{"compound": "wurtzite GaN", "system": "point defect Ir_Ga, charge 0, spin 1, about Cs symmetry, nucleus: Ga with 4 N at 1.93 to 1.96 Å, 3.2 Å from the atom with the most spin", "method": "PBEsol on HSE06 geometries", "remark": "the isotropic part lacks core polarization", "⁶⁹Ga isotropic hyperfine coupling [MHz]": -11.1, "axial hyperfine coupling constant b of ⁶⁹Ga (with A∥ = a + 2b) [MHz]": 0.71}